DFT results

## cleavage of Si2H6* into SiH3SiH2* + H* on a NbSi2(10-12) slab terminated by Si and pre-covered by 7.8 CH3 per nm², simulation cell of 1.53 nm² in the surface plane
harmonic transition-state theory on RPBE//rev-vdW-DF2 results
remark: the surface itself rearranges; the layer rearranges into a higher form than its reference, and a lower one may exist; may include a further rebuilding of the surface; only an estimate, as no saddle converged
log10 of the reverse reaction rate per site in s⁻¹ at unit coverages and 300 °C: 5.0

## hydroxylated wurtzite ZnO(0001), with 5.6 bridging OH per nm², C atom (bonded to O and 2 C, and to O of the surface) of intact adsorbed acetylacetone (enol), coverage 0.92 per nm²
PBEsol ΔSCF on r2SCAN+rVV10 geometries results
remark: the slab has an unscreened polarization field; the slab's own field lowers the top's lines by roughly 0.2 eV against the substrate's; at best metastable, as a reacted form is lower; a bond of the surface opens
C 1s binding energy (referenced to the vacuum level of the adsorbate-free surface, calibrated to one measured line): 291.06 eV